{"formula": "SnZnAc2", "sg": "Fm-3m", "case": "(001)-plane biaxial strain: -0.5%", "xc": "PBEsol", "wavenumber of the lowest-lying optical phonon at the Brillouin zone centre (negative if imaginary) [1/cm]": 85.09}